{"formula": "FrAt", "sg": "Pm-3m", "case": "(110) surface, 9.9 Å film", "xc": "DFT-HSE06", "surface energy [J/m2]": 0.10}
{"formula": "AgPdCaSi2(100) surface", "sg": "I-4m2, no. 119", "case": "10.5 Å film", "xc": "r2SCAN+D3(BJ)", "surface energy [J/m2]": 1.45}
{"formula": "β-CuRbC2(110) surface", "case": "12.6 Å film", "xc": "DFT-PBEsol", "surface energy [J/m2]": 0.15}
{"formula": "AlP", "sg": "P42/mnm", "case": "(001) surface, 11.7 Å film", "xc": "PBEsol+D3(BJ)", "remark": "doubtful: it includes the strain energy of another functional's geometry", "surface energy [J/m2]": 1.18}
{"formula": "CuRh3(11-20) surface", "sg": "R-3m, no. 166", "case": "13.3 Å film", "xc": "DFT-r2SCAN", "surface energy [J/m2]": 2.46}
{"formula": "ordered Ta0.5Nb0.5W2(11-20) surface", "sg": "P-3m1, no. 164", "case": "9.0 Å film", "xc": "MACE-MPA-0 (machine-learned potential)", "surface energy [J/m2]": 2.96}
{"formula": "AlZnCa6(100) surface", "sg": "I4/mmm, no. 139", "case": "5.3 Å film", "xc": "DFT-PBEsol", "surface energy [J/m2]": 0.59}
{"formula": "Sc6RuGe2", "sg": "P-62m", "case": "(10-10) surface, 6.2 Å film", "xc": "DFT-r2SCAN", "surface energy [J/m2]": 1.30}
{"formula": "stage-1 LiC6(10-10) surface", "case": "7.5 Å film", "xc": "WC", "remark": "doubtful: it includes the strain energy of another functional's geometry", "surface energy [J/m2]": 4.27}
{"formula": "Al2InN3(010) surface", "sg": "Cc, no. 9", "case": "4.9 Å film", "xc": "DFT-PBEsol", "surface energy [J/m2]": 2.04}
{"formula": "PdGaO2", "sg": "R-3m", "case": "(11-20) surface, 7.3 Å film", "xc": "DFT-PBEsol", "surface energy [J/m2]": 1.34}
{"formula": "ZnCd3STe3(11-20) surface", "sg": "R3m, no. 160", "case": "11.0 Å film", "xc": "r2SCAN+D3(BJ)-ATM+SOC", "remark": "doubtful: it includes the strain energy of another functional's geometry", "surface energy [J/m2]": 0.35}
{"formula": "Ba4GeBr4", "sg": "C2/m", "case": "(001) surface, 10.0 Å film", "xc": "GAM", "remark": "doubtful: it includes the strain energy of another functional's geometry", "surface energy [J/m2]": 0.11}
{"formula": "TaWCr2", "sg": "Fm-3m", "case": "(110) surface, 8.6 Å film", "xc": "MACE-MPA-0 (machine-learned potential)", "surface energy [J/m2]": 2.53}
{"formula": "ordered InP0.6As0.4(100) surface", "sg": "C2, no. 5", "case": "18.8 Å film", "xc": "DFT-HSE06", "remark": "doubtful: it includes the strain energy of another functional's geometry", "surface energy [J/m2]": 0.90}
{"formula": "Nb2YO6(010) surface", "sg": "C2/m, no. 12", "case": "3.8 Å film", "xc": "DFT-HSE06", "remark": "doubtful: it includes the strain energy of another functional's geometry", "surface energy [J/m2]": 0.72}